Simulation summary

Task: estimate the DFT (r2SCAN) result for BaBiBS4 (space group P2_1/m).
Answer: electron density of states mass 1.5 m_e, effective density of conduction states at 300 K 4.7e+19 per cm³, distance to the next conduction band 0.21 eV, hole mass 1.4 m_e, hole density of states mass 2.3 m_e and effective density of valence states at 300 K 8.9e+19 per cm³

Q: What does DFT (r2SCAN) give for PrSbO4 (space group P2_1/c)?
A: The electron density of states mass is 0.56 m_e, the effective density of conduction states at 300 K is 1e+19 per cm³, the distance to the next conduction band is 1.65 eV, the hole mass is 5.5 m_e, the hole density of states mass is 7.8 m_e and the effective density of valence states at 300 K is 5.4e+20 per cm³.

Task: estimate the r2SCAN+rVV10 result for C12H14N2O (space group P-1).
Answer: electron density of states mass 4.6 m_e, effective density of conduction states at 300 K 2.4e+20 per cm³, distance to the next conduction band 0.12 eV, hole mass 16 m_e, hole density of states mass 11 m_e and effective density of valence states at 300 K 9.8e+20 per cm³

Task: estimate the r2SCAN+U+rVV10 result for VBrCl (space group P3m1).
Answer: electron density of states mass 10 m_e, effective density of conduction states at 300 K 8.3e+20 per cm³, distance to the next conduction band of its spin 0.00 eV, hole mass 11 m_e, hole density of states mass 16 m_e and effective density of valence states at 300 K 1.6e+21 per cm³

Q: What does DFT (r2SCAN) give for BaWN3 (space group P2)?
A: The electron density of states mass is 0.92 m_e, the effective density of conduction states at 300 K is 2.2e+19 per cm³, the distance to the next conduction band is 1.15 eV, the hole mass is 2.2 m_e, the hole density of states mass is 3.1 m_e and the effective density of valence states at 300 K is 1.4e+20 per cm³.

Q: What does r2SCAN+rVV10 give for YSc3Te6 (space group P2_1/m)?
A: The electron density of states mass is 1.5 m_e, the effective density of conduction states at 300 K is 4.4e+19 per cm³, the distance to the next conduction band is 0.16 eV, the hole mass is 0.53 m_e, the hole density of states mass is 1.1 m_e and the effective density of valence states at 300 K is 2.8e+19 per cm³.

Q: What does r2SCAN+rVV10 give for CuSn(NH3)2(OH)6 (space group P-1)?
A: The electron density of states mass is 24 m_e, the effective density of conduction states at 300 K is 2.9e+21 per cm³, the distance to the next conduction band of its spin is 1.25 eV, the hole density of states mass is 19 m_e, the effective density of valence states at 300 K is 2.1e+21 per cm³ and the distance to the next valence band of its spin is 0.28 eV.

Task: estimate the DFT (r2SCAN) result for CsRhCdH6 (space group P312).
Answer: electron density of states mass 2.0 m_e, effective density of conduction states at 300 K 7.3e+19 per cm³, distance to the next conduction band 1.62 eV, hole mass 1.1 m_e, hole density of states mass 1.7 m_e and effective density of valence states at 300 K 5.5e+19 per cm³

Q: What does r2SCAN+rVV10 give for cubic Na3Sb (space group Fm-3m)?
A: The electron density of states mass is 0.41 m_e, the effective density of conduction states at 300 K is 6.6e+18 per cm³, the distance to the next conduction band is 1.66 eV, the hole mass is 0.83 m_e, the hole density of states mass is 4.1 m_e and the effective density of valence states at 300 K is 2e+20 per cm³.

Q: What does DFT (r2SCAN) give for TmScO2Se (space group P21/m)?
A: The electron density of states mass is 1.4 m_e, the effective density of conduction states at 300 K is 4.1e+19 per cm³, the distance to the next conduction band is 0.00 eV, the hole mass is 0.74 m_e, the hole density of states mass is 1.9 m_e and the effective density of valence states at 300 K is 6.7e+19 per cm³.

Q: What does DFT (r2SCAN) give for La5Os2O12 (space group C2/m)?
A: The electron density of states mass is 8.1 m_e, the effective density of conduction states at 300 K is 5.8e+20 per cm³, the distance to the next conduction band of its spin is 0.20 eV, the hole mass is 7.0 m_e, the hole density of states mass is 5.6 m_e and the effective density of valence states at 300 K is 3.3e+20 per cm³.

Task: estimate the r2SCAN+rVV10 result for C4H6Cl4N2Te (space group P-1).
Answer: electron density of states mass 2.5 m_e, effective density of conduction states at 300 K 9.9e+19 per cm³, distance to the next conduction band 0.11 eV, hole mass 9.4 m_e, hole density of states mass 7.4 m_e and effective density of valence states at 300 K 5e+20 per cm³

Q: What does r2SCAN+U+rVV10 give for In4Ti3Br12 (space group Cm)?
A: The electron density of states mass is 7.3 m_e, the effective density of conduction states at 300 K is 5e+20 per cm³, the distance to the next conduction band of its spin is 0.01 eV, the hole mass is 17 m_e, the hole density of states mass is 8.2 m_e and the effective density of valence states at 300 K is 5.9e+20 per cm³.

Task: estimate the DFT (r2SCAN) result for Bi2GeO5 (space group C2/c).
Answer: electron density of states mass 1.2 m_e, effective density of conduction states at 300 K 3.4e+19 per cm³, distance to the next conduction band 0.30 eV, hole mass 6.7 m_e, hole density of states mass 13 m_e and effective density of valence states at 300 K 1.1e+21 per cm³

Q: What does r2SCAN+U give for CsFeTi2O6 (space group C2/c)?
A: The electron density of states mass is 3.0 m_e, the effective density of conduction states at 300 K is 1.3e+20 per cm³, the distance to the next conduction band of its spin is 0.02 eV, the hole mass is 14 m_e, the hole density of states mass is 11 m_e and the effective density of valence states at 300 K is 9.2e+20 per cm³.

Task: estimate the r2SCAN+U result for Zn2VO4 (space group P4_122).
Answer: electron density of states mass 14 m_e, effective density of conduction states at 300 K 1.4e+21 per cm³, distance to the next conduction band of its spin 0.03 eV, hole mass 8.1 m_e, hole density of states mass 7.5 m_e and effective density of valence states at 300 K 5.1e+20 per cm³

Q: What does DFT (r2SCAN) give for Cu11V6O26 (space group P-1)?
A: The electron density of states mass is 15 m_e, the effective density of conduction states at 300 K is 1.4e+21 per cm³, the distance to the next conduction band of its spin is 0.00 eV, the hole mass is 22 m_e, the hole density of states mass is 13 m_e and the effective density of valence states at 300 K is 1.2e+21 per cm³.

Task: estimate the DFT (r2SCAN) result for calcium fluoroberyllate (CaBeF4) (space group I4_1/a).
Answer: electron density of states mass 0.57 m_e, effective density of conduction states at 300 K 1.1e+19 per cm³, distance to the next conduction band 0.62 eV, hole mass 9.8 m_e, hole density of states mass 18 m_e and effective density of valence states at 300 K 2e+21 per cm³

Q: What does r2SCAN+U give for BaMgFeF7 (space group P21/c)?
A: The electron density of states mass is 43 m_e, the effective density of conduction states at 300 K is 7e+21 per cm³, the distance to the next conduction band of its spin is 0.00 eV, the hole density of states mass is 25 m_e, the effective density of valence states at 300 K is 3.1e+21 per cm³ and the distance to the next valence band of its spin is 0.00 eV.

Task: estimate the r2SCAN+rVV10 result for C6H8K2O8 (space group P2_1/c).
Answer: electron density of states mass 24 m_e, effective density of conduction states at 300 K 2.9e+21 per cm³, distance to the next conduction band 0.00 eV, hole mass 5.5 m_e, hole density of states mass 8.0 m_e and effective density of valence states at 300 K 5.6e+20 per cm³

Task: estimate the DFT (r2SCAN) result for Rb4AgCu3F12 (space group I4/mmm).
Answer: electron density of states mass 3.4 m_e, effective density of conduction states at 300 K 1.5e+20 per cm³, distance to the next conduction band of its spin 0.01 eV, hole mass 0.61 m_e, hole density of states mass 2.1 m_e and effective density of valence states at 300 K 7.9e+19 per cm³

Q: What does r2SCAN+U+rVV10 give for C2H18CoN2O12S2 (space group P-1)?
A: The electron density of states mass is 20 m_e, the effective density of conduction states at 300 K is 2.3e+21 per cm³, the distance to the next conduction band of its spin is 1.04 eV, the distance to the conduction bottom of the other spin is 1.35 eV, the hole mass is 22 m_e and the hole density of states mass is 10 m_e.

Task: estimate the DFT (r2SCAN) result for Ca4DyO(BO3)3 (space group Cm).
Answer: electron density of states mass 0.67 m_e, effective density of conduction states at 300 K 1.4e+19 per cm³, distance to the next conduction band 0.73 eV, hole mass 3.9 m_e, hole density of states mass 4.6 m_e and effective density of valence states at 300 K 2.5e+20 per cm³

Task: estimate the r2SCAN+rVV10 result for Tl2Zr2SnSe6 (space group C2/m).
Answer: electron density of states mass 3.4 m_e, effective density of conduction states at 300 K 1.6e+20 per cm³, distance to the next conduction band 0.00 eV, hole mass 0.54 m_e, hole density of states mass 0.95 m_e and effective density of valence states at 300 K 2.3e+19 per cm³

Task: estimate the DFT (r2SCAN) result for Cs2NpF8 (space group I4/mmm).
Answer: electron density of states mass 29 m_e, effective density of conduction states at 300 K 4e+21 per cm³, distance to the next conduction band of its spin 0.00 eV, distance to the conduction bottom of the other spin 0.76 eV, hole density of states mass 16 m_e and effective density of valence states at 300 K 1.7e+21 per cm³

Task: estimate the DFT (r2SCAN) result for Ba3SrBiO6 (space group R-3).
Answer: electron density of states mass 1.2 m_e, effective density of conduction states at 300 K 3.3e+19 per cm³, distance to the next conduction band 1.80 eV, hole mass 5.3 m_e, hole density of states mass 4.2 m_e and effective density of valence states at 300 K 2.2e+20 per cm³

Task: estimate the DFT (r2SCAN) result for Cm2O3 (space group P-3m1).
Answer: electron density of states mass 0.53 m_e, effective density of conduction states at 300 K 9.6e+18 per cm³, distance to the next conduction band of its spin 0.13 eV, hole mass 3.5 m_e, hole density of states mass 4.7 m_e and effective density of valence states at 300 K 2.6e+20 per cm³

Q: What does DFT (r2SCAN) give for Mg2ZnN2 (space group I4/mmm)?
A: The electron density of states mass is 1.1 m_e, the effective density of conduction states at 300 K is 3.1e+19 per cm³, the distance to the next conduction band is 3.84 eV, the hole mass is 0.96 m_e, the hole density of states mass is 5.3 m_e and the effective density of valence states at 300 K is 3.1e+20 per cm³.

Task: estimate the r2SCAN+rVV10 result for Rb7NbAs4 (space group Pmn2_1).
Answer: electron density of states mass 5.4 m_e, effective density of conduction states at 300 K 3.2e+20 per cm³, distance to the next conduction band 0.00 eV, hole mass 2.3 m_e, hole density of states mass 2.2 m_e and effective density of valence states at 300 K 8.2e+19 per cm³

Task: estimate the DFT (r2SCAN) result for Ba2OF2 (space group P4_2/mcm).
Answer: electron density of states mass 0.64 m_e, effective density of conduction states at 300 K 1.3e+19 per cm³, distance to the next conduction band 1.86 eV, hole mass 8.2 m_e, hole density of states mass 11 m_e and effective density of valence states at 300 K 9.5e+20 per cm³

Task: estimate the r2SCAN+rVV10 result for Li3TaSeS3 (space group R3m).
Answer: electron density of states mass 5.9 m_e, effective density of conduction states at 300 K 3.6e+20 per cm³, distance to the next conduction band 0.00 eV, hole mass 2.5 m_e, hole density of states mass 6.7 m_e and effective density of valence states at 300 K 4.3e+20 per cm³

Q: What does r2SCAN+U give for MnCrGeO6 (space group P42nm)?
A: The electron density of states mass is 19 m_e, the effective density of conduction states at 300 K is 2.1e+21 per cm³, the distance to the next conduction band of its spin is 0.00 eV, the hole mass is 7.8 m_e, the hole density of states mass is 5.2 m_e and the effective density of valence states at 300 K is 3e+20 per cm³.